First-principles data

Pb0.733Cu0.267S [Fm-3m], random alloy; r²SCAN+rVV10 (remark: The cell didn't keep the structure that is given, since its atoms moved up to 1.3 Å from their sites, so its values are those of a distorted form); mixing enthalpy: 90.3 meV/atom; interaction parameter Ω: 0.924 eV per shared site; ρ_calc: 7.02 g/cc; (V − V_Vegard)/V_Vegard: 5.8 %
V0.5Ti0.5O2 [#12], random solid solution; r²SCAN+U; mixing enthalpy: 10.5 meV/atom; interaction parameter Ω: 0.126 eV per shared site; spin magnetisation per atom: 0.17 μB per atom; ρ_calc: 3.85 g/cc; (V − V_Vegard)/V_Vegard: 0.4 %
Ca0.5La0.5VO3 [#62], random solid solution; r²SCAN+U; mixing enthalpy: -10.0 meV/atom; interaction parameter Ω: -0.199 eV per shared site; spin magnetisation per atom: 0.00 μB per atom; ρ_calc: 5.45 g/cc; (V − V_Vegard)/V_Vegard: 0.3 %
Mg0.625Zn0.375SiN2 [#33], random solid solution; r²SCAN; mixing enthalpy: -0.9 meV/atom; interaction parameter Ω: -0.016 eV per shared site; ρ_calc: 3.80 g/cc; (V − V_Vegard)/V_Vegard: 0.0 %
LuV0.75Co0.25O3 [#62], random solid solution; r²SCAN+U; mixing enthalpy: -27.1 meV/atom; interaction parameter Ω: -0.724 eV per shared site; spin magnetisation per atom: 0.37 μB per atom; ρ_calc: 8.43 g/cc; (V − V_Vegard)/V_Vegard: 1.6 %
Co2Mn0.75Zr0.25Sn [Fm-3m], random alloy; r²SCAN; mixing enthalpy: 24.5 meV/atom; interaction parameter Ω: 0.523 eV per shared site; spin magnetisation per atom: 1.07 μB per atom; ρ_calc: 9.08 g/cc; (V − V_Vegard)/V_Vegard: 0.4 %
NiAlGa (76.7% Ga) [#221], random solid solution; r²SCAN; mixing enthalpy: -1.6 meV/atom; interaction parameter Ω: -0.017 eV per shared site; ρ_calc: 8.29 g/cc; (V − V_Vegard)/V_Vegard: -0.1 %
V0.733Ta0.267B [#63], random solid solution; r²SCAN; mixing enthalpy: 44.0 meV/atom; interaction parameter Ω: 0.450 eV per shared site; ρ_calc: 8.30 g/cc; (V − V_Vegard)/V_Vegard: 1.2 %
ZnTeS (75.6% S) [#216], random solid solution; r²SCAN+rVV10; mixing enthalpy: 40.3 meV/atom; interaction parameter Ω: 0.436 eV per shared site; ρ_calc: 4.72 g/cc; (V − V_Vegard)/V_Vegard: -0.2 %
Zr0.741Te0.259Se2 [#164], random solid solution; r²SCAN+rVV10; mixing enthalpy: 10.1 meV/atom; interaction parameter Ω: 0.158 eV per shared site; ρ_calc: 5.44 g/cc; (V − V_Vegard)/V_Vegard: 0.8 %
Ti2Al0.5Ga0.5C [#194], random solid solution; r²SCAN; mixing enthalpy: 3.3 meV/atom; interaction parameter Ω: 0.052 eV per shared site; ρ_calc: 4.72 g/cc; (V − V_Vegard)/V_Vegard: 0.0 %
ZrTe1.5Se1.5 [#11], random solid solution; r²SCAN+rVV10; mixing enthalpy: 22.0 meV/atom; interaction parameter Ω: 0.117 eV per shared site; ρ_calc: 6.08 g/cc; (V − V_Vegard)/V_Vegard: 2.6 %